Simulation summary

## grain-boundary diffusion of F along the (11-22)[1-100] symmetric tilt boundary of hcp Ru
DFT-PBEsol results
remark: the same calculation in r2SCAN missed its lab check
E_segr vs the solute in its ground-state site in bulk Ru (<0 = bound): -0.99 eV